Computed values

bare HfO₂(001) (monoclinic, rearranged, 0.9 O replaced per nm², 2 F added per O removed), reaction O(surface) + F2(g) → 2 F(surface) + 1/2 O2(g), surface unit cell of 1.05 nm²
functional: RPBE//r2SCAN+rVV10
remark: not checked against measurements; a rebuilt layer, which a real surface needn't reach
mean reaction energy (from zero up to this coverage): -5.53 eV